DFT results

## reaction MoCl4* + H* → MoCl3* + HCl* on Si-terminated tetragonal MoSi2(112)
rev-vdW-DF2 results
remark: this method missed its lab check; the barrier may be too low, as DFT didn't follow the whole path
ΔE‡ from the separately adsorbed reactants: 1.43 eV

## the reaction NH2* + O* → NH* + OH* on Si-terminated PtSi(011) (axes b < a < c)
rev-vdW-DF2 results
remark: this method missed its lab check; the surface itself rearranges
ΔE‡ from the separately adsorbed reactants: 0.44 eV